DFT results

According to HSE06 on r2SCAN geometries, an O atom (bonded to 2 In and 2 Ga; 3.42 Å from the defect) at an O vacancy (charge +2; the missing O was bonded to 1 In, 1 Ga and 2 Zn; nearest metals In at 2.4 Å, Zn at 2.4 Å, Ga at 2.6 Å, Zn at 3.0 Å and Zn at 3.2 Å) in amorphous phase of InGaZnO4 (270 K/ps quench) (remark: such values missed their lab check; a learned potential made the glass; the sign means little, as η is near 1) has a quadrupole coupling C_Q of ¹⁷O of 3.84 MHz.